With DFT (PBEsol), we obtain for Li2SnF6 in P-31m a cell volume per atom of 11 Å³/atom.

Calculations on MgHfYAg in P4mm (on the lattice of MgHfZrAg) with revTPSS yield a N(E) within ~0.2 eV of EF of 1.067 states/eV per atom and a ⟨vF⟩ of 2.749 10⁵ m/s.

With MACE-MPA-0 (machine-learned potential), we obtain for CeRu2BP in Cmcm a bulk elastic modulus of 173 GPa.

Calculations on TaNbN in Cm (-1.5% (001) biaxial strain) with DFT (PBEsol) yield a N(E) within ~0.2 eV of EF of 0.363 states/eV per atom and an average in-plane normal stress (+ tensile, − compressive) of -7.665 GPa.

With SevenNet-l3i5 (machine-learned potential), we obtain for CrN2 in P-6m2 a cell volume per atom of 8 Å³/atom.

With optB88-vdW, we obtain for CuInSTe in R3m a cell volume per atom of 27 Å³/atom.

Calculations on C16H22Br6F2N2Si in P-1 with DFT-LDA yield a static dielectric constant κ of 5.

With BLYP, we obtain for Y5SiS4 in I4/m a N(E) within ~0.2 eV of EF of 0.417 states/eV per atom.

Calculations on Mg3Y4Ag in P4/mmm (under biaxial strain of -1.5% in the (110) plane, other dimensions fixed) with hybrid DFT (HSE06) yield a N(E) within ~0.2 eV of EF of 0.686 states/eV per atom.

Calculations on AgZnBi in C2/m with hybrid DFT (HSE06) yield a ΔEf of 0.0 eV atom⁻¹.

With PET-OMat-S (machine-learned potential), we obtain for TiRuAs in P-62m (remark: without LO-TO splitting) a highest-frequency Γ mode without LO–TO splitting of 287 cm⁻¹.

Calculations on Cs4Au2PBi in Amm2 with optB88-vdW yield a cell volume per atom of 39 Å³/atom.